orthorhombic MnAl6, Si(Al) defect (site 1 of 3), 1 in 36
functional: HSE06
DOS within ~0.4 eV of E_F: 0.211 states/eV per atom

cubic LiPd2 (Fd-3m, cubic), V(Pd)^{×} defect, 24-atom cell
functional: WC
DOS within ~0.4 eV of E_F: 0.627 states/eV per atom